Relaxed structures from a DFT study of Cu at the Σ3 (111)[1-10] symmetric tilt grain boundary in bcc Ta

They can include metastable forms and reference structures, such as a clean host or a free molecule. Learned potentials proposed many of the starting structures, and made any amorphous part.

A periodic cell (1 Cu and 127 Ta atoms), relaxed in r2SCAN:
128
Lattice="13.2193 0 0 0 13.2193 0 0 0 13.2193" pbc="T T T"
Cu 0 0.001 -0.001
Ta 3.32 0 0
Ta 6.609 0.001 0
Ta 9.899 0.001 0
Ta 0 3.323 0.001
Ta 3.294 3.294 0
Ta 6.609 3.3 0.001
Ta 9.925 3.294 0
Ta 0 6.61 0
Ta 3.299 6.61 0
Ta 6.609 6.61 0
Ta 9.92 6.61 0
Ta 0 9.897 -0.001
Ta 3.294 9.926 -0.001
Ta 9.925 9.926 -0.001
Ta 1.638 1.64 1.639
Ta 4.941 1.649 1.65
Ta 8.277 1.649 1.65
Ta 11.581 1.64 1.639
Ta 1.65 4.942 1.649
Ta 11.568 4.941 1.649
Ta 4.955 8.264 1.649
Ta 8.263 8.264 1.65
Ta 1.64 11.58 1.639
Ta 4.942 11.571 1.648
Ta 8.277 11.571 1.648
Ta 11.579 11.58 1.638
Ta 4.955 4.957 1.651
Ta 8.263 4.957 1.651
Ta 1.65 8.278 1.65
Ta 11.569 8.279 1.65
Ta 0 0 3.32
Ta 3.293 0 3.293
Ta 6.609 0.001 3.3
Ta 9.925 0 3.293
Ta 0 3.294 3.294
Ta 3.299 3.3 3.299
Ta 6.609 3.297 3.297
Ta 9.92 3.3 3.299
Ta 0 6.61 3.298
Ta 3.298 6.61 3.298
Ta 6.609 6.611 3.306
Ta 9.92 6.61 3.298
Ta 0 9.925 3.294
Ta 3.299 9.92 3.299
Ta 6.609 9.923 3.297
Ta 9.919 9.92 3.299
Ta 1.65 1.65 4.941
Ta 11.568 1.65 4.941
Ta 1.65 11.569 4.941
Ta 11.569 11.569 4.941
Ta 4.955 1.651 4.956
Ta 8.264 1.651 4.956
Ta 1.65 4.956 4.956
Ta 4.956 4.956 4.956
Ta 8.262 4.956 4.956
Ta 11.569 4.956 4.955
Ta 1.65 8.264 4.955
Ta 4.957 8.264 4.956
Ta 8.262 8.264 4.956
Ta 11.568 8.264 4.955
Ta 4.956 11.57 4.955
Ta 8.262 11.57 4.955
Ta 0 0.001 6.609
Ta 3.299 0 6.609
Ta 6.609 0 6.609
Ta 9.919 0 6.609
Ta 0 3.299 6.609
Ta 3.298 3.298 6.61
Ta 6.609 3.305 6.609
Ta 9.921 3.298 6.61
Ta -0.001 6.61 6.609
Ta 3.306 6.61 6.609
Ta 6.609 6.61 6.609
Ta 9.912 6.61 6.609
Ta 0 9.921 6.609
Ta 3.298 9.922 6.608
Ta 6.609 9.915 6.609
Ta 9.921 9.922 6.608
Ta 1.65 1.651 8.277
Ta 4.956 1.65 8.263
Ta 8.262 1.65 8.263
Ta 11.569 1.651 8.277
Ta 1.65 4.956 8.264
Ta 4.957 4.956 8.262
Ta 8.262 4.956 8.262
Ta 11.568 4.956 8.264
Ta 1.65 8.264 8.263
Ta 4.956 8.264 8.262
Ta 8.262 8.264 8.262
Ta 11.569 8.264 8.263
Ta 1.65 11.57 8.277
Ta 4.955 11.569 8.263
Ta 8.264 11.569 8.263
Ta 11.568 11.57 8.277
Ta 0 0.001 9.898
Ta 3.293 0.001 9.926
Ta 6.609 0 9.919
Ta 9.925 0.001 9.926
Ta 0 3.295 9.925
Ta 3.299 3.3 9.92
Ta 6.609 3.297 9.922
Ta 9.919 3.3 9.92
Ta 0 6.61 9.921
Ta 3.298 6.61 9.921
Ta 6.609 6.609 9.913
Ta 9.92 6.61 9.921
Ta 0 9.926 9.925
Ta 3.299 9.92 9.92
Ta 6.609 9.923 9.921
Ta 9.92 9.92 9.92
Ta 1.64 1.641 11.58
Ta 4.942 1.649 11.57
Ta 8.277 1.649 11.57
Ta 11.579 1.64 11.58
Ta 1.65 4.942 11.568
Ta 11.569 4.941 11.568
Ta 4.955 4.956 11.569
Ta 8.263 4.956 11.569
Ta 1.65 8.279 11.569
Ta 4.955 8.264 11.567
Ta 8.263 8.264 11.567
Ta 11.568 8.279 11.569
Ta 1.638 11.58 11.579
Ta 4.941 11.571 11.569
Ta 8.277 11.571 11.569
Ta 11.581 11.58 11.58
Ta 6.609 9.92 13.218

A periodic cell (1 Cu and 128 Ta atoms), relaxed in r2SCAN:
129
Lattice="13.2193 0 0 0 13.2193 0 0 0 13.2193" pbc="T T T"
Ta -0.001 0 0.001
Ta 3.3 0.009 0.003
Ta 6.629 3.194 0.001
Ta 0.013 3.296 0.002
Ta 3.343 3.327 0.003
Ta 9.936 3.286 0.001
Ta 0.002 6.599 0.002
Ta 3.209 6.644 0.001
Ta 10.017 6.59 0.003
Ta 5.989 7.227 0.006
Ta 9.889 9.876 0.004
Ta 13.207 9.92 0.002
Ta 3.247 9.967 0.003
Ta 6.571 10.008 0.004
Ta 6.617 13.215 0.004
Ta 9.919 13.206 0.001
Ta 11.594 1.626 1.64
Ta 1.669 1.66 1.644
Ta 4.984 4.974 1.628
Ta 8.244 8.236 1.629
Ta 11.559 11.55 1.645
Ta 4.961 1.64 1.657
Ta 8.28 1.643 1.668
Ta 1.649 4.949 1.659
Ta 11.578 4.94 1.669
Ta 1.613 8.273 1.672
Ta 11.576 8.259 1.659
Ta 1.627 11.589 1.652
Ta 4.941 11.599 1.673
Ta 8.268 11.57 1.657
Ta 4.775 8.438 1.879
Ta 8.454 4.768 2
Ta 3.31 0.015 3.306
Ta 0.034 3.298 3.301
Ta 3.315 3.313 3.292
Ta 6.592 3.267 3.35
Ta 0.002 6.601 3.315
Ta 3.276 6.577 3.334
Ta 6.61 6.607 3.308
Ta 6.638 9.939 3.333
Ta 9.903 9.907 3.291
Ta 13.201 9.909 3.309
Ta 0.007 13.212 3.307
Ta 6.617 13.215 3.314
Ta 9.922 13.188 3.301
Ta 10.025 3.195 3.416
Ta 9.953 6.63 3.351
Ta 3.241 9.974 3.371
Ta 8.255 8.25 4.95
Ta 1.674 1.649 4.952
Ta 8.268 1.607 4.988
Ta 11.603 1.62 4.973
Ta 4.963 1.655 4.962
Ta 1.671 4.955 4.961
Ta 4.97 4.963 4.95
Ta 8.272 4.95 4.995
Ta 11.615 4.952 4.988
Ta 1.636 8.254 4.976
Ta 4.963 8.253 4.989
Ta 11.563 8.257 4.965
Ta 8.265 11.548 4.96
Ta 11.564 11.548 4.954
Ta 1.643 11.574 4.975
Ta 4.965 11.58 4.977
Ta 3.309 0.012 6.612
Ta 0.041 3.297 6.611
Ta 3.328 3.312 6.611
Ta 6.608 3.292 6.611
Ta 9.939 3.285 6.61
Ta 0.012 6.602 6.613
Ta 3.311 6.597 6.613
Ta 6.61 6.608 6.612
Ta 9.929 6.611 6.612
Ta 3.304 9.915 6.612
Ta 6.622 9.906 6.613
Ta 9.905 9.893 6.614
Ta 13.2 9.909 6.612
Ta 0.011 13.208 6.612
Ta 6.617 13.208 6.613
Ta 9.925 13.182 6.612
Ta 8.269 1.606 8.233
Ta 11.605 1.619 8.248
Ta 8.272 4.949 8.228
Ta 11.615 4.951 8.233
Ta 1.635 8.254 8.248
Ta 4.964 8.253 8.239
Ta 4.964 11.582 8.247
Ta 1.675 1.65 8.271
Ta 4.962 1.655 8.26
Ta 1.671 4.954 8.262
Ta 4.971 4.962 8.273
Ta 8.255 8.248 8.275
Ta 11.564 8.256 8.259
Ta 8.264 11.55 8.266
Ta 11.566 11.549 8.269
Ta 1.644 11.573 8.25
Ta 10.029 3.192 9.805
Ta 3.31 0.015 9.918
Ta 0.034 3.297 9.922
Ta 3.314 3.311 9.931
Ta 6.592 3.266 9.873
Ta 0.004 6.6 9.907
Ta 3.276 6.578 9.891
Ta 6.609 6.606 9.918
Ta 9.955 6.629 9.871
Ta 6.639 9.939 9.893
Ta 9.902 9.906 9.93
Ta 13.201 9.908 9.916
Ta 3.242 9.972 9.855
Ta 0.008 13.21 9.917
Ta 6.616 13.216 9.908
Ta 9.921 13.188 9.923
Ta 8.458 4.763 11.216
Ta 4.778 8.439 11.349
Ta 4.962 1.638 11.566
Ta 8.28 1.641 11.555
Ta 11.594 1.624 11.58
Ta 1.669 1.659 11.579
Ta 1.65 4.948 11.565
Ta 11.58 4.941 11.554
Ta 4.983 4.971 11.596
Ta 8.245 8.236 11.597
Ta 1.614 8.273 11.553
Ta 11.575 8.258 11.565
Ta 11.558 11.549 11.578
Ta 1.628 11.588 11.573
Ta 4.942 11.601 11.553
Ta 8.269 11.568 11.567
Cu 7.572 5.641 13.213

A periodic cell (1 Cu and 117 Ta atoms), relaxed in r2SCAN with the first 15 atoms held:
118
Lattice="9.3474 0 0 4.6737 8.0951 0 0 0 28.5503" pbc="T T T"
Ta 2.171 1.253 0
Ta 7.177 1.253 0
Ta 4.674 2.698 0
Ta 9.347 3.693 0
Ta 4.674 5.588 0
Ta 7.872 6.249 0
Ta 10.823 6.249 0
Ta 0 0 1.422
Ta 4.674 0.102 1.476
Ta 2.425 3.997 1.476
Ta 6.923 3.997 1.476
Ta 0 0 27.129
Ta 4.674 0.102 27.075
Ta 2.425 3.997 27.075
Ta 6.923 3.997 27.075
Ta 9.348 2.574 2.461
Ta 6.902 6.807 2.461
Ta 11.793 6.808 2.461
Ta 4.674 2.697 2.607
Ta 9.347 5.396 2.681
Ta 2.367 1.366 3.331
Ta 6.98 1.366 3.331
Ta 4.674 5.36 3.33
Ta 7.041 4.065 4.309
Ta 11.654 4.064 4.309
Ta 4.674 8.094 4.292
Ta 9.347 8.059 4.309
Ta 9.348 2.657 5.25
Ta 6.976 6.765 5.249
Ta 11.72 6.765 5.249
Ta 4.673 2.697 5.359
Ta 9.347 5.397 6.013
Ta 2.335 1.347 6.223
Ta 7.011 1.347 6.223
Ta 4.674 5.396 6.223
Ta -0.001 -0.001 7.17
Ta 7.017 4.051 7.155
Ta 11.677 4.051 7.155
Ta 9.347 8.086 7.155
Ta 9.347 2.686 8.135
Ta 6.999 6.751 8.135
Ta 11.695 6.751 8.134
Ta 4.673 2.696 8.215
Ta 9.347 5.394 8.811
Ta 2.314 1.335 9.088
Ta 7.032 1.335 9.088
Ta 4.673 5.42 9.088
Ta 4.673 0.016 9.961
Ta 2.352 4.037 9.961
Ta 6.993 4.037 9.96
Ta 4.673 8.094 10.064
Ta 9.346 2.793 11.08
Ta 7.092 6.697 11.08
Ta 11.6 6.697 11.08
Cu 9.346 5.395 11.335
Ta 4.673 2.697 11.562
Ta 2.22 1.281 11.842
Ta 7.125 1.282 11.842
Ta 4.672 5.53 11.843
Ta 7.121 4.111 12.749
Ta 11.572 4.111 12.75
Ta 9.346 7.965 12.751
Ta 14.019 8.094 12.869
Ta 9.346 5.395 13.902
Ta 3.201 1.848 14.266
Ta 6.145 1.847 14.266
Ta 4.673 4.4 14.267
Ta 6.863 6.83 14.349
Ta 11.829 6.829 14.35
Ta 9.347 2.527 14.35
Ta 7.106 4.102 15.703
Ta 11.587 4.102 15.703
Ta 9.346 7.985 15.702
Ta 4.672 8.092 15.702
Ta 2.221 1.284 16.727
Ta 7.125 1.283 16.728
Ta 9.347 5.397 16.657
Ta 4.673 5.527 16.729
Ta 4.673 2.698 16.912
Ta 9.347 2.767 17.561
Ta 7.07 6.711 17.561
Ta 11.624 6.711 17.561
Ta 0 0 18.54
Ta 4.674 0.044 18.542
Ta 2.376 4.024 18.541
Ta 6.972 4.024 18.542
Ta 2.316 1.336 19.503
Ta 7.032 1.337 19.504
Ta 4.674 5.419 19.503
Ta 9.347 5.396 19.52
Ta 4.674 2.697 20.342
Ta 9.347 2.712 20.436
Ta 7.021 6.739 20.436
Ta 11.673 6.739 20.436
Ta 0 -0.001 21.393
Ta 7.016 4.05 21.394
Ta 11.678 4.05 21.394
Ta 9.347 8.087 21.395
Ta 7.007 1.35 22.344
Ta 2.341 1.35 22.344
Ta 4.673 5.39 22.344
Ta 9.348 5.396 22.449
Ta 4.674 2.697 23.21
Ta 9.347 2.675 23.29
Ta 6.991 6.756 23.29
Ta 11.704 6.756 23.29
Ta 7.048 4.069 24.243
Ta 11.646 4.069 24.243
Ta 9.347 8.051 24.242
Ta 4.674 8.094 24.261
Ta 2.369 1.367 25.221
Ta 6.979 1.367 25.221
Ta 4.674 5.358 25.222
Ta 9.348 5.397 25.87
Ta 4.674 2.697 25.951
Ta 9.347 2.571 26.089
Ta 6.9 6.808 26.088
Ta 11.795 6.808 26.089

A periodic cell (1 Cu and 117 Ta atoms), relaxed in r2SCAN with the first 15 atoms held:
118
Lattice="9.3474 0 0 4.6737 8.0951 0 0 0 28.5503" pbc="T T T"
Ta 2.171 1.253 0
Ta 7.177 1.253 0
Ta 4.674 2.698 0
Ta 9.347 3.693 0
Ta 4.674 5.588 0
Ta 7.872 6.249 0
Ta 10.823 6.249 0
Ta 0 0 1.422
Ta 4.674 0.102 1.476
Ta 2.425 3.997 1.476
Ta 6.923 3.997 1.476
Ta 0 0 27.129
Ta 4.674 0.102 27.075
Ta 2.425 3.997 27.075
Ta 6.923 3.997 27.075
Ta 9.348 2.571 2.459
Ta 6.9 6.808 2.46
Ta 11.796 6.808 2.46
Ta 4.674 2.697 2.597
Ta 9.347 5.397 2.683
Ta 2.37 1.367 3.322
Ta 6.978 1.367 3.322
Ta 4.674 5.358 3.321
Ta 0.001 -0.001 4.28
Ta 7.047 4.068 4.304
Ta 11.649 4.068 4.304
Ta 9.348 8.054 4.304
Ta 4.674 2.698 5.342
Ta 9.348 2.674 5.252
Ta 6.989 6.757 5.251
Ta 11.706 6.757 5.252
Ta 9.347 5.396 6.087
Ta 2.338 1.349 6.197
Ta 7.009 1.349 6.197
Ta 4.674 5.393 6.197
Ta 0 -0.001 7.149
Ta 7.011 4.047 7.149
Ta 11.683 4.047 7.149
Ta 9.347 8.093 7.149
Ta 9.347 2.703 8.097
Ta 7.014 6.744 8.097
Ta 11.681 6.744 8.097
Ta 4.674 2.697 8.218
Ta 2.309 1.333 9.046
Ta 7.038 1.333 9.046
Ta 4.673 5.427 9.047
Ta 9.347 5.396 8.967
Ta 4.673 0.041 10
Ta 2.373 4.026 10.001
Ta 6.973 4.025 10.001
Ta 4.673 8.094 10.022
Ta 9.347 2.762 10.977
Ta 7.065 6.713 10.977
Ta 11.628 6.713 10.977
Ta 4.674 2.697 11.663
Ta 9.347 5.397 11.724
Ta 2.222 1.283 11.824
Ta 7.124 1.284 11.824
Ta 4.673 5.526 11.825
Ta 7.13 4.114 12.824
Ta 11.564 4.115 12.823
Ta 9.348 7.956 12.824
Ta 4.674 8.093 12.887
Ta 3.2 1.845 14.275
Ta 6.148 1.845 14.276
Ta 9.348 2.571 14.275
Ta 4.674 4.399 14.275
Cu 9.348 5.394 14.275
Ta 6.903 6.804 14.275
Ta 11.792 6.804 14.275
Ta 7.131 4.115 15.727
Ta 11.565 4.114 15.727
Ta 9.348 7.956 15.726
Ta 4.674 8.093 15.664
Ta 2.223 1.284 16.727
Ta 7.126 1.283 16.727
Ta 4.675 5.526 16.725
Ta 9.348 5.397 16.827
Ta 4.674 2.697 16.887
Ta 9.348 2.762 17.574
Ta 7.067 6.713 17.574
Ta 11.63 6.713 17.574
Ta 2.375 4.025 18.55
Ta 6.975 4.025 18.55
Ta 4.675 8.094 18.529
Ta 4.675 0.041 18.55
Ta 2.31 1.333 19.505
Ta 7.039 1.333 19.505
Ta 4.674 5.427 19.504
Ta 9.348 5.396 19.584
Ta 4.674 2.697 20.332
Ta 9.348 2.703 20.454
Ta 7.015 6.744 20.454
Ta 11.681 6.744 20.454
Ta 0 -0.001 21.401
Ta 2.337 4.047 21.402
Ta 7.012 4.047 21.401
Ta 9.348 8.094 21.401
Ta 2.339 1.349 22.353
Ta 7.01 1.349 22.353
Ta 4.674 5.393 22.354
Ta 9.348 5.396 22.463
Ta 4.674 2.698 23.209
Ta 9.347 2.674 23.299
Ta 6.989 6.757 23.299
Ta 11.706 6.757 23.3
Ta 7.047 4.068 24.247
Ta 11.648 4.068 24.247
Ta 9.348 8.053 24.246
Ta 0 -0.001 24.27
Ta 2.37 1.367 25.229
Ta 6.978 1.367 25.229
Ta 4.674 5.358 25.23
Ta 9.348 5.397 25.868
Ta 4.674 2.697 25.954
Ta 9.348 2.571 26.091
Ta 6.9 6.808 26.09
Ta 11.795 6.808 26.091

A periodic cell (1 Cu and 117 Ta atoms), relaxed in r2SCAN with the first 15 atoms held:
118
Lattice="9.3474 0 0 4.6737 8.0951 0 0 0 28.5503" pbc="T T T"
Ta 2.171 1.253 0
Ta 7.177 1.253 0
Ta 4.674 2.698 0
Ta 9.347 3.693 0
Ta 4.674 5.588 0
Ta 7.872 6.249 0
Ta 10.823 6.249 0
Ta 0 0 1.422
Ta 4.674 0.102 1.476
Ta 2.425 3.997 1.476
Ta 6.923 3.997 1.476
Ta 0 0 27.129
Ta 4.674 0.102 27.075
Ta 2.425 3.997 27.075
Ta 6.923 3.997 27.075
Ta 9.348 2.573 2.461
Ta 6.902 6.807 2.462
Ta 11.793 6.807 2.463
Ta 4.674 2.696 2.599
Ta 9.347 5.396 2.679
Ta 2.369 1.367 3.326
Ta 6.979 1.367 3.326
Ta 4.674 5.357 3.325
Ta 7.042 4.065 4.313
Ta 11.654 4.064 4.313
Ta 4.674 8.094 4.282
Ta 9.348 8.059 4.313
Ta 4.674 2.698 5.35
Ta 9.347 2.671 5.255
Ta 6.986 6.759 5.255
Ta 11.709 6.759 5.255
Ta 9.347 5.397 6.069
Ta 2.341 1.352 6.205
Ta 7.005 1.352 6.205
Ta 4.673 5.388 6.205
Ta 4.673 0.002 7.163
Ta 9.346 0.001 7.152
Ta 2.337 4.047 7.163
Ta 7.008 4.047 7.163
Ta 9.346 2.685 8.099
Ta 6.995 6.755 8.098
Ta 11.697 6.755 8.098
Ta 4.673 2.698 8.248
Ta 9.346 5.397 8.899
Ta 2.308 1.335 9.072
Ta 7.036 1.335 9.073
Ta 4.672 5.426 9.072
Ta 9.345 0 10.009
Ta 4.672 0.06 10.013
Ta 2.386 4.019 10.014
Ta 6.957 4.018 10.014
Ta 9.345 2.741 10.976
Ta 7.042 6.727 10.973
Ta 11.648 6.727 10.973
Ta 4.672 2.699 11.627
Ta 9.345 5.402 11.557
Ta 2.146 1.242 11.915
Ta 7.198 1.241 11.916
Ta 4.672 5.613 11.915
Ta 7.093 4.095 12.81
Ta 11.598 4.096 12.81
Ta 9.346 7.999 12.81
Cu 4.673 8.093 12.767
Ta 9.346 5.395 14.155
Ta 3.213 1.856 14.283
Ta 6.129 1.857 14.283
Ta 9.346 2.523 14.319
Ta 4.672 4.384 14.283
Ta 6.86 6.831 14.317
Ta 11.831 6.83 14.319
Ta 4.672 8.093 15.51
Ta 7.095 4.097 15.741
Ta 11.596 4.096 15.742
Ta 9.345 7.998 15.741
Ta 2.187 1.266 16.698
Ta 7.156 1.266 16.698
Ta 4.672 5.564 16.699
Ta 9.346 5.399 16.782
Ta 4.672 2.699 16.945
Ta 9.346 2.749 17.568
Ta 7.052 6.722 17.569
Ta 11.64 6.722 17.568
Ta 9.346 0 18.513
Ta 4.672 0.045 18.553
Ta 2.375 4.024 18.553
Ta 6.971 4.025 18.553
Ta 2.306 1.333 19.499
Ta 7.04 1.333 19.5
Ta 4.673 5.429 19.5
Ta 9.346 5.397 19.567
Ta 4.673 2.697 20.323
Ta 9.347 2.701 20.443
Ta 7.01 6.746 20.444
Ta 11.683 6.746 20.444
Ta -0.001 0 21.393
Ta 7.013 4.049 21.391
Ta 11.68 4.049 21.39
Ta 9.347 8.09 21.39
Ta 2.339 1.35 22.346
Ta 7.008 1.35 22.346
Ta 4.673 5.391 22.347
Ta 9.347 5.396 22.462
Ta 4.673 2.697 23.204
Ta 9.347 2.672 23.295
Ta 6.988 6.757 23.294
Ta 11.706 6.758 23.294
Ta 7.045 4.067 24.24
Ta 11.648 4.067 24.241
Ta 9.347 8.055 24.24
Ta 4.673 8.094 24.268
Ta 2.369 1.367 25.225
Ta 6.978 1.367 25.225
Ta 4.673 5.357 25.225
Ta 9.347 5.397 25.871
Ta 4.673 2.696 25.951
Ta 9.347 2.572 26.089
Ta 6.901 6.807 26.088
Ta 11.794 6.807 26.088

A periodic cell (1 Cu and 117 Ta atoms), relaxed in r2SCAN with the first 15 atoms held:
118
Lattice="9.3474 0 0 4.6737 8.0951 0 0 0 28.5503" pbc="T T T"
Ta 2.171 1.253 0
Ta 7.177 1.253 0
Ta 4.674 2.698 0
Ta 9.347 3.693 0
Ta 4.674 5.588 0
Ta 7.872 6.249 0
Ta 10.823 6.249 0
Ta 0 0 1.422
Ta 4.674 0.102 1.476
Ta 2.425 3.997 1.476
Ta 6.923 3.997 1.476
Ta 0 0 27.129
Ta 4.674 0.102 27.075
Ta 2.425 3.997 27.075
Ta 6.923 3.997 27.075
Ta 9.364 2.576 2.457
Ta 6.912 6.818 2.458
Ta 11.802 6.812 2.473
Ta 4.69 2.705 2.597
Ta 9.353 5.399 2.677
Ta 2.39 1.378 3.322
Ta 7.001 1.38 3.328
Ta 4.696 5.37 3.327
Ta 0.027 0.014 4.286
Ta 7.072 4.081 4.306
Ta 11.679 4.09 4.304
Ta 9.383 8.066 4.304
Ta 9.376 2.699 5.247
Ta 7.026 6.768 5.247
Ta 4.722 2.723 5.34
Ta 11.746 6.779 5.267
Ta 9.39 5.42 6.092
Ta 2.385 1.375 6.162
Ta 7.058 1.372 6.216
Ta 4.719 5.423 6.216
Ta 4.717 0.032 7.149
Ta 2.387 4.067 7.149
Ta 0.069 0.039 7.171
Ta 7.058 4.074 7.159
Ta 9.406 2.736 8.114
Ta 7.073 6.777 8.114
Ta 11.746 6.78 8.098
Ta 4.735 2.732 8.228
Ta 2.382 1.374 8.941
Ta 9.396 5.423 8.951
Ta 7.106 1.381 9.078
Ta 4.749 5.461 9.077
Ta 0.083 0.047 10.004
Ta 4.754 0.081 9.954
Ta 2.448 4.075 9.954
Ta 7.033 4.059 10.03
Ta 9.447 2.739 11.021
Ta 7.095 6.812 11.021
Ta 11.746 6.781 11.001
Ta 4.714 2.721 11.541
Cu 2.39 1.379 11.553
Ta 9.401 5.428 11.641
Ta 7.2 1.312 11.879
Ta 4.737 5.578 11.879
Ta 11.603 4.085 12.75
Ta 0.237 0.134 12.832
Ta 7.086 4.088 12.819
Ta 9.341 8.002 12.752
Ta 3.03 1.747 14.136
Ta 9.314 5.372 14.226
Ta 11.83 6.827 14.172
Ta 6.028 1.815 14.257
Ta 4.588 4.312 14.258
Ta 9.184 2.505 14.448
Ta 6.769 6.695 14.45
Ta 13.922 8.034 15.646
Ta 11.515 4.016 15.704
Ta 9.239 7.96 15.703
Ta 6.989 4.032 15.768
Ta 2.131 1.229 16.671
Ta 7.035 1.244 16.722
Ta 4.596 5.465 16.723
Ta 9.242 5.335 16.825
Ta 4.561 2.63 16.896
Ta 9.266 2.687 17.587
Ta 6.961 6.678 17.589
Ta 11.561 6.673 17.552
Ta 2.302 3.983 18.541
Ta 13.94 8.046 18.525
Ta 9.276 8.093 18.541
Ta 6.895 3.978 18.582
Ta 2.247 1.296 19.496
Ta 6.967 1.285 19.514
Ta 4.598 5.387 19.515
Ta 9.286 5.359 19.581
Ta 4.61 2.66 20.331
Ta 9.289 2.666 20.45
Ta 11.62 6.708 20.448
Ta 6.953 6.71 20.451
Ta 6.96 4.017 21.409
Ta 11.631 4.017 21.392
Ta 9.296 8.062 21.392
Ta 13.97 8.064 21.397
Ta 2.296 1.324 22.345
Ta 6.964 1.32 22.356
Ta 4.626 5.367 22.357
Ta 9.308 5.372 22.469
Ta 4.635 2.675 23.207
Ta 9.313 2.652 23.297
Ta 6.954 6.739 23.296
Ta 11.668 6.736 23.302
Ta 7.016 4.051 24.245
Ta 11.62 4.053 24.244
Ta 9.32 8.038 24.244
Ta 13.994 8.078 24.269
Ta 2.348 1.355 25.223
Ta 6.959 1.357 25.23
Ta 4.655 5.346 25.231
Ta 9.339 5.391 25.871
Ta 4.657 2.686 25.952
Ta 9.335 2.567 26.09
Ta 6.89 6.8 26.088
Ta 11.787 6.803 26.093

A periodic cell (1 Cu and 118 Ta atoms), relaxed in r2SCAN with the first 15 atoms held:
119
Lattice="9.3474 0 0 4.6737 8.0951 0 0 0 28.5503" pbc="T T T"
Ta 2.171 1.253 0
Ta 7.177 1.253 0
Ta 4.674 2.698 0
Ta 9.347 3.693 0
Ta 4.674 5.588 0
Ta 7.872 6.249 0
Ta 10.823 6.249 0
Ta 0 0 1.422
Ta 4.674 0.102 1.476
Ta 2.425 3.997 1.476
Ta 6.923 3.997 1.476
Ta 0 0 27.129
Ta 4.674 0.102 27.075
Ta 2.425 3.997 27.075
Ta 6.923 3.997 27.075
Ta 9.346 2.57 2.446
Ta 6.899 6.807 2.448
Ta 11.796 6.809 2.45
Ta 4.677 2.698 2.583
Ta 9.347 5.395 2.683
Ta 2.367 1.366 3.292
Ta 6.982 1.367 3.304
Ta 4.676 5.362 3.302
Ta 0.002 0.001 4.282
Ta 7.052 4.071 4.293
Ta 11.649 4.065 4.282
Ta 9.346 8.055 4.283
Ta 9.349 2.679 5.232
Ta 6.995 6.755 5.232
Ta 11.697 6.753 5.229
Ta 4.676 2.698 5.31
Ta 9.343 5.393 6.06
Ta 2.327 1.342 6.169
Ta 7.02 1.348 6.167
Ta 4.678 5.403 6.166
Ta 11.677 4.048 7.107
Ta 7.021 4.053 7.143
Ta 9.345 8.088 7.108
Ta 0.004 0.001 7.158
Ta 4.666 2.694 8.119
Ta 9.36 2.703 8.099
Ta 11.674 6.739 8.056
Ta 7.02 6.753 8.099
Ta 2.332 1.346 9.018
Ta 7.017 1.352 8.974
Ta 4.68 5.398 8.976
Ta 9.342 5.392 8.954
Ta 0.023 0.013 10.005
Ta 4.652 0.007 9.975
Ta 2.332 4.023 9.974
Ta 7.016 4.05 9.998
Ta 11.679 6.741 10.898
Ta 4.654 2.687 11.009
Ta 9.371 2.692 11.009
Ta 7.016 6.768 11.007
Ta 7.014 1.3 11.688
Ta 4.636 5.422 11.695
Ta 9.385 5.419 11.699
Ta 2.336 1.347 11.813
Ta 7.01 4.045 12.83
Ta 0.024 0.014 12.872
Ta 4.65 0.014 12.866
Ta 2.336 4.019 12.866
Ta 11.681 6.744 13.959
Ta 7.004 1.387 14.219
Ta 4.7 5.37 14.228
Ta 9.318 5.376 14.239
Cu 2.337 1.347 14.302
Ta 7.009 6.861 14.438
Ta 4.567 2.633 14.503
Ta 9.45 2.635 14.454
Ta 0.01 0.002 15.717
Ta 2.331 4.032 15.723
Ta 7.011 4.043 15.653
Ta 9.334 8.093 15.723
Ta 2.335 1.345 16.809
Ta 7.004 1.363 16.779
Ta 4.686 5.377 16.786
Ta 9.329 5.381 16.8
Ta 4.652 2.681 17.59
Ta 9.362 2.683 17.582
Ta 11.68 6.74 17.55
Ta 7.01 6.76 17.58
Ta 4.679 8.094 18.543
Ta 2.329 4.033 18.577
Ta 7.014 4.046 18.59
Ta 9.335 8.089 18.576
Ta 7.016 1.337 19.547
Ta 4.67 5.4 19.549
Ta 2.328 1.34 19.571
Ta 9.347 5.392 19.576
Ta 11.675 6.737 20.448
Ta 4.676 2.696 20.451
Ta 9.34 2.709 20.468
Ta 7.018 6.73 20.467
Ta 7.018 4.049 21.435
Ta 11.675 4.052 21.435
Ta 9.349 8.08 21.434
Ta 14.016 8.089 21.381
Ta 2.326 1.339 22.384
Ta 7.019 1.34 22.38
Ta 4.673 5.402 22.383
Ta 9.344 5.391 22.491
Ta 4.672 2.693 23.244
Ta 9.346 2.678 23.323
Ta 6.994 6.751 23.322
Ta 11.698 6.751 23.317
Ta 7.045 4.066 24.267
Ta 11.644 4.068 24.266
Ta 9.346 8.049 24.265
Ta 14.019 8.093 24.266
Ta 6.98 1.362 25.25
Ta 2.365 1.365 25.251
Ta 4.671 5.362 25.25
Ta 9.347 5.395 25.867
Ta 4.674 2.696 25.967
Ta 9.345 2.568 26.105
Ta 6.898 6.806 26.102
Ta 11.796 6.808 26.102
